{"compound": "short-circuited TiN(111)/Hf0.5Zr0.5O2(001)/TiN(111) capacitor with a polar Pca2_1 film and Ti-terminated electrodes", "system": "6 cation planes thick, ordered alloy, rock-salt TiN strained to fit the film, abrupt single-domain model, polarization counted from cubic fluorite, at the interface that the polarization points toward", "method": "r2SCAN+rVV10", "remark": "not checked against measurements; the film became distorted at an interface; the film reconstructed here", "areal density of contacts between zirconium in the film and titanium in the electrode [per nm²]": 12.6, "d_min(Zr_film–Ti_electrode) [angstrom]": 2.87, "mean contact distance d(Zr_film–Ti_electrode) [angstrom]": 3.31}
{"compound": "a shorted capacitor of polar (Pca21) Hf0.5Zr0.5O2 (001) between Ti-ended TiC(111) electrodes", "system": "8 cation planes thick, ordered alloy, rock-salt TiC strained to fit the film, abrupt single-domain model, polarization counted from cubic fluorite, at the interface that the polarization points away from", "method": "r2SCAN+rVV10", "remark": "not checked against measurements; the film became distorted at an interface", "areal density of contacts between zirconium in the film and titanium in the electrode [per nm²]": 12.6, "d_min(Zr_film–Ti_electrode) [angstrom]": 2.99, "mean contact distance d(Zr_film–Ti_electrode) [angstrom]": 3.47}